Computed values

- NaRhF6 (space group #225), O_F, with 4.17% oxygen: DFT (PBEsol) (remark: doubtful: the average over energy may be far from the value at the Fermi level itself, and can even change the other way) average DOS within approximately ±0.4 eV of the Fermi level 0.509 states/eV per atom
- iron disilicide (FeSi2) (space group #123), Ga_Si, 1 out of 16: r2SCAN-L average DOS within approximately ±0.4 eV of the Fermi level 0.343 states/eV per atom
- Sr2Au3Bi (space group #69), neutral V_Au (site 2 of 2), simulation box of 36 atoms: DFT (r2SCAN) average DOS within approximately ±0.4 eV of the Fermi level 0.265 states/eV per atom
- CaC6 (space group P63/mmc), La substituting for Ca, 1 in 8: r2SCAN+SOC average DOS within approximately ±0.4 eV of the Fermi level 0.197 states/eV per atom
- La2NiAgZn (space group #11): rVV10 average DOS within approximately ±0.4 eV of the Fermi level 0.811 states/eV per atom
- Ti2AlN MAX phase, Ta_Al, 1 out of 8: hybrid DFT (HSE06) average DOS within approximately ±0.4 eV of the Fermi level 0.358 states/eV per atom
- CoRuP2 (space group #11): SOGGA average DOS within approximately ±0.4 eV of the Fermi level 0.480 states/eV per atom
- HfZr2TaSe8 (space group #12), P_Se (site 4 of 4), 1 out of 16: rVV10 average DOS within approximately ±0.4 eV of the Fermi level 0.336 states/eV per atom
- YRu2Ga2B (space group P4/mmm): DFT (r2SCAN) average DOS within approximately ±0.4 eV of the Fermi level 0.337 states/eV per atom
- SrPd3CuB (space group #191), Ag_Pd, 1 out of 18: hybrid DFT (HSE06) average DOS within approximately ±0.4 eV of the Fermi level 0.264 states/eV per atom
- Ba3In5 (space group #194), neutral In_Ba (18-fold site), simulation box of 32 atoms: hybrid DFT (HSE06) average DOS within approximately ±0.4 eV of the Fermi level 0.459 states/eV per atom
- ZrTiCo2Ni2Zn2 (space group #115): DFT (r2SCAN) average DOS within approximately ±0.4 eV of the Fermi level 0.593 states/eV per atom
- Ba2MgAg3Zn4 (space group #115), neutral Ag_i, simulation box of 30 atoms: r2SCAN+SOC average DOS within approximately ±0.4 eV of the Fermi level 0.519 states/eV per atom
- fluorite protactinium dioxide, Zr_Pa, 1 out of 8: PBEsol+SOC average DOS within approximately ±0.4 eV of the Fermi level 0.772 states/eV per atom
- Ba3CaSn2Sb4 (space group C2): DFT (PBEsol) average DOS within approximately ±0.4 eV of the Fermi level 0.447 states/eV per atom, excess enthalpy over a mechanical mixture of Immm Ba2SnSb2 and Immm Ca2SnSb2 21.36 meV per atom
- ScPt6Al (space group #123), neutral Al_Sc, simulation box of 32 atoms: DFT (PBEsol) average DOS within approximately ±0.4 eV of the Fermi level 0.556 states/eV per atom